First-principles data

crystal & system & functional & remark & ionization potential (IP) [eV] \\
\hline
WMoS4 & sheet & LDA & - & 6.1 \\
SnPt₂S₂Te₃Se & 2D form, -1.2% uniaxial strain along a shortest lattice vector & vdW-DF-cx & doubtful & 5.4 \\
GaSe & 2D form & HSE06@PBE & - & 6.3 \\
ordered W₀.₅Mo₀.₅Te₂ & 2D form, +2% biaxial strain in its plane & PBE0@PBE & - & 5.4 \\
In₃Al₂GaSe₆ & 2D form & PBEsol+D3(BJ) & doubtful & 5.9 \\
GaTe & sheet, on the lattice of GaSe & r2SCAN & - & 4.7 \\
SbNbC2 & sheet, -2.4% uniaxial strain in its plane, at right angles to a shortest lattice vector & PBEsol & doubtful & 5.9 \\
GeBiSbTe₄ & 2D form & r2SCAN & doubtful & 4.8 \\
WTe2 & sheet & PBE0@PBE & - & 5.2 \\
GaN & sheet & LAK & - & 5.5 \\
BN & 2D form, -0.75% biaxial strain in its plane & PBEsol & - & 5.9 \\
SnO & 2D form & LDA & doubtful: it relaxed to a cell whose proportions differ from the given one's by over 8% & 5.5 \\
ordered MoSe₀.₅Te₁.₅ & 2D form, +1% uniaxial strain along a shortest lattice vector, other dimensions held & PBEsol & doubtful & 5.2 \\
MgCl2 & sheet & r2SCAN & - & 8.7 \\
GeAsSe & sheet & PBEsol & - & 5.7 \\
SnCdSe₂ & 2D form, +3% uniaxial strain along a shortest lattice vector & PBE & doubtful & 5.5 \\
Ga₃P₂N & 2D form & LDA & - & 5.1 \\
Ga₄N₃Cl₃ & 2D form, -2% uniaxial strain along a shortest lattice vector & LDA & doubtful & 6.7 \\
SnSc₂Se₄ & 2D form & HSE06 & doubtful & 6.3 \\
PbO & 2D form, +2% uniaxial strain along a shortest lattice vector & HSE06 & - & 5.3 \\
TiS₂ & 2D form, on the lattice of ZrS2 & PBE & - & 6.6 \\
CdMnCl₄ & 2D form, -2% uniaxial strain in its plane, at right angles to a shortest lattice vector & PBE+U & - & 7.3 \\
ZnSnBr₆ & 2D form, +2% biaxial strain in its plane & RPBE+D3 & - & 7.1 \\
BiSb₅Te₉ & 2D form, +2% uniaxial strain in its plane, at right angles to a shortest lattice vector, other dimensions held & revPBE & - & 5.0 \\
As₂Te₃ & 2D form & HSE06@PBE & - & 4.8 \\
TiSSe & 2D form, on the lattice of HfSSe & PBE & doubtful & 5.7 \\
AgNbCl₆ & 2D form & HSE06@PBE & - & 7.7 \\
SnS₂ & 2D form, +0.75% biaxial strain in its plane & LDA & - & 6.9 \\
HfZrSe4 & sheet, +2.4% biaxial strain in its plane & PBE & - & 5.8 \\
GeScSbTe₄ & 2D form & r2SCAN & doubtful & 3.5 \\
PbO₂ & 2D form & PBE & - & 8.1 \\
PbHgSe₂ & 2D form & LDA & doubtful & 5.7 \\